Formula, Case, Theory, Work function [eV]
TiFe, "(110) slab, ca. 12 Å thick, outermost iron exchanged for ruthenium", r²SCAN, 4.8